With r2SCAN+SOC, we obtain for CuPt-ordered AlAs2Ga a conductivity-to-relaxation-time ratio (undoped, a direction, 900 K) of 0.0025 ×10¹⁸ per Ω m s and an undoped electrical conductivity over relaxation time along the c axis at 900 K of 0.0016 ×10¹⁸ per Ω m s.